Computed values

crystal & case & functional & remark & result \\
\hline
HfO2/SiO2 gate stack on Si(001) & added B atom (bonded to 1 O at 1.36 Å and 2 Si at 2.05 Å; 1.0 Å into the Si from the Si/SiO2 interface at the channel's upper face) at a Si dangling bond (backed by two Si and one O) with B in place of the Si (charge 0; 1.0 Å into the Si from the Si/SiO2 interface at the channel's upper face) in a stack & HSE06 ΔSCF & atoms' shifts narrowly missed their lab check; one small model of the interface & core-level B 1s binding energy (from the valence band maximum of Si, calibrated to one measured line) 189.60 eV \\
OH-terminated α-cristobalite SiO2(101) bearing 4.9 single Si–OH groups per square nanometer & B atom (in a molecule with no bond to the surface; bonded to 3 O) of intact adsorbed B(OEt)3, coverage 0.61 × 10¹⁴ cm⁻² & PBEsol ΔSCF on r²SCAN+rVV10 geometries & its lab check passed, but had no case like this & core-level B 1s binding energy (from the vacuum level of the adsorbate-free surface, calibrated to one measured line) 198.54 eV \\
clean GaN(10-10) & B atom (bonded to 3 F, and to N of the surface) of intact adsorbed BF3, coverage 1.01 × 10¹⁴ cm⁻² & PBEsol ΔSCF on r²SCAN+rVV10 geometries & its lab check passed, but had no case like this; partly dissociated, with a bond stretched by over 18% & core-level B 1s binding energy (from the vacuum level of the adsorbate-free surface, calibrated to one measured line) 198.25 eV \\